First-principles data

At the r²SCAN level, a neutral Na vacancy (site 2 of 4) in Na4TiO4 [P-1] (36-atom cell) shows an average outward relaxation of the first-neighbor shell around the defect of 0.250 Å and a largest displacement magnitude among host-lattice atoms of 0.580 Å. At the r²SCAN level, the point defect V_As^0 (5-fold site) in La2Pd4As3Te [P-4m2, tetragonal] (30-atom cell) shows an average outward relaxation of the first-neighbor shell around the defect of -0.523 Å and a largest displacement magnitude among host-lattice atoms of 1.558 Å.